1. BeCdSe3Zn(11-20) surface (P3m1), 7.9 Å slab: DFT (PBEsol) surface energy σ 0.29 J/m²
2. InGaPSb (R3m), (11-20) surface, 6.4 Å film: PET-OMat-S (machine-learned potential) surface energy σ 0.51 J/m²
3. baddeleyite-type NOTa(010) surface, 10.1 Å slab: r2SCAN+D3(BJ)-ATM surface energy σ 3.62 J/m²
4. titanium orthosilicate (TiSiO4) (Pmn21), (100) face, 8.5 Å slab: DFT (PBEsol) (remark: doubtful: it includes the strain energy of another functional's geometry) surface energy σ 1.55 J/m²